Task: estimate the DD-r2SCAN result for Re$_\text{Al}$ in wurtzite aluminum nitride (P6$_3$mc) (spin magnetic moments of 5 and 4 μB in charge states -1 and -2, respectively, metastable in charge state -2).
Answer: offset ΔQ of the potential energy curve minima for charge states -1 and -2 4.08 amu^½ Å and maximum atomic displacement between charge states -1 and -2 0.27 Å

Task: estimate the PBEsol on r2SCAN geometries result for an extra Ga atom in amorphous Ti47N33O20 (relaxed from the largest voids, mean over sites) (remark: not checked against measurements; a learned potential made the glass; the glass settled further at some sites).
Answer: incorporation energy with respect to bulk Ga 1.23 eV

Task: estimate the r2SCAN+rVV10 result for rocksalt Al$_{0.75}$Sc$_{0.25}$N co-doped with 2.08% Be on the cation sublattice and 2.08% O on the anion sublattice (unstressed, disorder represented by a single Al$_{35}$Sc$_{12}$BeN$_{47}$O quasirandom cell).
Answer: average QTAIM atomic charge of Al 2.53 e, average QTAIM atomic charge of Sc 1.90 e, average QTAIM atomic charge of Be 1.74 e, average QTAIM atomic charge of N -2.37 e and average QTAIM atomic charge of O -1.56 e

Q: What does r2SCAN with semicore states give for the 12 Zn atoms in amorphous In-Ga-Zn-O (In:Ga:Zn = 2:3:1) (pristine, quenched model 8) (remark: such values missed their lab check; a learned potential made the glass)?
A: The all-site mean magnitude of C_Q (eQV_zz/h) for ⁶⁷Zn is 22.0 MHz and the mean absolute ⁶⁷Zn quadrupolar coupling constant C_Q over the 10 sites coordinated by 4 O atoms is 24.7 MHz.

Q: What does rev-vdW-DF2 give for the band of the bend of OH bonded to Si (mixed with the rock of CH3 bonded to Si; 2 modes per cell) at the reacting site before the step O-H* + HfCl4 → O-HfCl3* + HCl on alpha-cristobalite SiO$_2$(101) with mixed OSiMe3/OH termination (2.4 and 2.4 groups/nm², respectively) (1.6 nm² supercell) (remark: not checked against measurements; one of several forms of this termination)?
A: The I$_{IR}$ per cell (E ⊥ surface) is 200 km/mol.

Task: estimate the LDA + Kubo-Greenwood on PBEsol geometries result for nitrogen atoms randomly occupying rhodium lattice sites in rhodium silicide (Pnma) (concentration 12% on the rhodium sublattice, 6.0 per 100 sites overall, frozen ions, orientationally averaged) (remark: the true value may be far higher, owing to localization; the host has few or slow carriers, so it may be off severalfold; many defects may have changed form on relaxing).
Answer: residual resistivity ρ$_0$ 287 μΩ cm and residual resistivity per unit defect concentration 48 μΩ cm per % of sites

Task: estimate the PBEsol ΔSCF on r2SCAN+rVV10 geometries result for an O atom (bonded to C; one of 3 alike) of intact adsorbed Cr(CO)6 on clean Mo(110) surface (0.89 nm⁻² coverage) (remark: not checked against measurements; a charge-transfer final state, so the main line may lie higher).
Answer: O 1s binding energy shift relative to O bonded to C in gas-phase Cr(CO)$_6$ (work function of the adsorbate-free surface added) -2.39 eV

Task: estimate the optB88-vdW on rev-vdW-DF2 geometries result for an ordered monolayer of the thiol C4H10S (R-SH → RS* + ½ H2, R = butyl) on bare CoSi2(111), ending in a Si-Co-Si trilayer (4.1 molecules/nm², 2 per cell) (remark: this kind of calculation missed its lab check; such changes were mostly too negative; noisy by about 0.05 eV).
Answer: work function difference (coated minus uncoated) -1.80 eV

Task: estimate the DD-PBE0 on HSE06 geometries result for Ru$_\text{Zr}$ in baddeleyite (zirconia) (charge +1, spin 3/2, about C1 symmetry, nucleus: Ru with 6 O at 1.87 to 2.06 Å, part of the defect and with the most spin).
Answer: spin density integrated over the atom's Voronoi cell 2.120 electrons

Q: What does HSE06 on r2SCAN geometries give for an O atom (bonded to 1 In and 2 Ga; to 2 In and 1 Ga without the defect; 1.51 Å from the defect) at an O vacancy holding one H (charge -1; as H on metal; the missing O was bonded to 3 Ga; nearest metals Ga at 2.0 Å, Ga at 2.0 Å, Ga at 2.6 Å, In at 3.2 Å and Ga at 3.3 Å) in amorphous oxide of In and Ga in the atomic ratio 1:2 (remark: such values missed their lab check; a learned potential made the glass; metals trap two of the electrons, and in HSE06 such forms are almost never as stable as charge +1)?
A: The nuclear quadrupole coupling constant C_Q of ¹⁷O is 5.11 MHz.

Q: What does LAK on r2SCAN geometries give for an O atom (bonded to 2 Ga and 1 Zn; 3.32 Å from the defect) at an O vacancy (charge +2; the missing O was bonded to 2 Ga and 2 Zn; nearest metals Zn at 2.1 Å, Ga at 2.5 Å, Zn at 2.5 Å, Ga at 3.3 Å and Ga at 3.3 Å) in amorphous In-Ga-Zn-O (In:Ga:Zn = 1:3:6) (remark: such values missed their lab check; a learned potential made the glass; includes a lasting rearrangement of the glass)?
A: The nuclear quadrupole coupling constant C_Q of ¹⁷O is 4.32 MHz.

Task: estimate the CCSD(T)//ωB97X-D3(BJ) result for the protonolysis reaction Ta(NH$_2$)Cl$_4$(g) + NH$_3$(g) → Ta(NH$_2$)$_2$Cl$_3$(g) + HCl(g) (remark: the same calculation in ωB97M-V missed its lab check on activation energies; its basis overbinds saddles with such heavy atoms, so the barrier is probably too low).
Answer: ΔH‡(298 K) relative to separated reactants on the singlet surface 42.1 kJ/mol

Q: What does HSE06 give for oxygen vacancy near the a-Y$_2$O$_3$/a-SiO$_2$ interface (1.7 Å from interface 1 in a-Y$_2$O$_3$, coordinated by 4 Y) (remark: one site in one model; a metastable level; this method missed its lab check)?
A: The vertical charge transition level above the VBM of amorphous Y$_2$O$_3$ (charge +1 → 0) is 4.87 eV, the reorganization energy in the final charge state, q = +1 → 0 is 0.99 eV, the vertical charge transition level above the VBM of amorphous Y$_2$O$_3$ (charge 0 → +1) is 2.90 eV, the reorganization energy in the final charge state, q = 0 → +1 is 0.98 eV and the total mass-weighted displacement, +1/0 is 4.4 amu^½ Å.

Task: estimate the r2SCAN result for S on O's site next to a vacancy of O in wurtzite ZnO (P63mc) (in the lowest form on its migration path) (remark: a rival form or path lies close; not checked against measurements).
Answer: ΔV$_{rel}$ (q = +2, E$_F$ = E$_V$) 25.4 Å^3 and V$_{rel}$ (q = +2, E$_F$ = CBM) 28.7 Å^3

Q: What does HSE06 on r2SCAN geometries give for an O atom (bonded to 3 Ga; 1.77 Å from the defect) at interstitial H (charge -1; as a hydroxyl; nearest metals Ga at 2.4 Å, Ga at 2.5 Å, In at 2.6 Å, Ga at 3.0 Å and Ga at 3.1 Å) in amorphous oxide of In and Ga in the atomic ratio 1:5 (remark: such values missed their lab check; a learned potential made the glass; metals trap two of the electrons, and in HSE06 such forms are almost never as stable as charge +1)?
A: The nuclear quadrupole coupling constant C_Q of ¹⁷O is 4.42 MHz.

Q: What does PBEsol on HSE06 geometries give for the O$_\text{i}$-Ta$_\text{Hf}$ associate in HZO (Pc) (polar orthorhombic phase, Hf and Zr in alternate (001) planes, charge -2, spin 1/2, about C1 symmetry, nucleus: O with 1 Ta at 2.03 Å, 1 Hf at 2.12 Å and 1 Zr at 2.18 Å, 2.03 Å from the atom with the most spin)?
A: The isotropic ¹⁷O hyperfine constant A$_{iso}$ is 1.59 MHz, the anisotropic ¹⁷O hyperfine coupling constant b (A∥ = a + 2b) is -4.67 MHz, the electric quadrupole interaction constant eQV_zz/h of O-17 is 2.18 MHz and the spin density integrated over the atom's Voronoi cell is 0.048 electrons.